{"formula": "cubic F₆NiSn₂", "sg": "Pa-3", "xc": "r2SCAN+U", "density [g/cm³]": 4.39, "energy above competing phases [meV/atom]": 28}